GaN(0001) with 75% of the surface Ga atoms terminated by OH and 25% by H₂O, after adsorption of 1.9 HF/nm², 1.05 nm² cell by r2SCAN+rVV10 (remark: a rebuilt layer, which a real surface needn't reach; from a provisional projection; the polar slab has an unscreened field; the starting surface has a lower form) -> mean ICOHP in the starting surface of the nitrogen–gallium back bonds that remain intact, surface N subsequently bonded to 1 added H -5.75 eV, mean ICOHP of remaining nitrogen–gallium back bonds after the modification at surface N attached to 1 added H -5.64 eV